Calculated properties

We ran DFT-PBEsol on the (010) face of TiInF5 (space group Imm2) (8.9 Å film) and found that its surface energy σ is 0.05 J m-2.
When a slab cut parallel to the (11-20) plane of Al4PtCo2Ru (about 8 Å thick ({110} on the underlying cubic axes)) is calculated with DFT-PBEsol, the a is 7.158 angstrom, the unit-cell parameter b is 7.168 angstrom, the avg. NN distance r_NN is 2.471 angstrom and the vertical distance between the top and bottom atoms is 6.452 angstrom.
When WMo7Nb2Ta (space group Cm) is calculated with DFT-HSE06, the calculated bandgap energy is 0.00 eV.
We ran PBEsol+D3(BJ) on BiSrO3 (space group R3) and found that its average electron effective mass is 2.55 m_0.